At the PBEsol level, Al5GaAs6 [P31m] shows a density of 3.955 g/cm^3, an average nearest-neighbor distance of 2.456 Å, a unit-cell parameter a of 6.938 Å, a unit cell dimension c of 6.588 Å and an As-site bond length averaged over the 4 nearest neighbours of 2.459 Å.
According to PBE, Co3Bi2P2 [C2/m] has a density of 8.823 g/cm^3, an average nearest-neighbor distance of 2.333 Å, a unit-cell parameter a of 10.58 Å, a length of lattice vector b of 8.008 Å, a unit cell dimension c of 7.711 Å and an angle β between the conventional lattice vectors a and c of 130.8 °.